Crystal & Space group & System & Method & Theoretical Kane energy of the transition across the least direct gap [eV] \\
\hline
Cu3TaTe2Se2 & Cmm2 & gap: HSE06, wavelength: 589, thickness: 500 & DFT (r2SCAN) & 0.06 \\